With HISS + transition-state theory with a kT/h prefactor, we obtain for near-interfacial V_O in an amorphous Al2O3/InGaZn4O7 bilayer, both layers amorphous (0.2 Å into the amorphous Al2O3 from interface 1, total charge +1, reaction: H in the O vacancy → the vacancy + H on a nearby anion) (remark: one path at one site in one model; may include a change elsewhere in the stack; not checked against measurements) a log10 of the zero-point-corrected forward rate per second (at 125 °C) of -5.9, a log10 of the zero-point-corrected forward rate per second (at 400 °C) of 2.0, a log10 of the zero-point-corrected reverse rate per second (at 125 °C) of -1.0 and a log10 of the zero-point-corrected reverse rate per second (at 400 °C) of 4.9.